[vdW-DF3-opt2] B4As3N (P-43m): E_mix (ref. BN and BAs, both F-43m) = 449.3 meV/atom